Simulation summary

With r2SCAN meta-GGA, we obtain for rhombohedral YSc(BO$_3$)$_2$ (R$\bar{3}$) a mass density of 3.83 g cm⁻³, a signed distance to the hull of all other phases (positive above) of 11 meV atom⁻¹ and a cohesive energy E$_c$ of 7.07 eV per atom.

Calculations on rhombohedral Ir$_2$ZrIn (R$\bar{3}$m) with r2SCAN meta-GGA yield a mass density of 14.03 g cm⁻³, a cohesive energy E$_c$ of 6.17 eV per atom and a density of states at the Fermi level of 0.414 per eV per atom.

Calculations on cubic Li$_3$Pd$_4$Sb (Im$\bar{3}$m) with r²SCAN+rVV10 yield a mass density of 8.20 g cm⁻³, a signed distance to the hull of all other phases (positive above) of -34 meV atom⁻¹, a cohesive energy E$_c$ of 3.74 eV per atom and a density of states at the Fermi level of 0.14 per eV per atom.

With r2SCAN meta-GGA, we obtain for orthorhombic VW$_2$MnB$_4$ (Pmm2) a mass density of 11.15 g cm⁻³, a signed distance to the hull of all other phases (positive above) of 18 meV atom⁻¹, a cohesive energy E$_c$ of 6.63 eV per atom and a density of states at the Fermi level of 0.33 per eV per atom.